[EAM (force field)] MoCoPt2 [Cmcm]: highest zone-center phonon frequency of the computed cell = 224.4 cm^-1, ΔE_mix vs. P63/mmc MoCo₃ and P63/mmc MoPt₃ = -84.42 meV per atom
[rVV10] SiSeS [#10]: highest zone-center phonon frequency of the computed cell = 489.3 cm^-1, ΔE_mix vs. P3̄m1 SiS₂ and P3̄m1 SiSe₂ = 16.77 meV per atom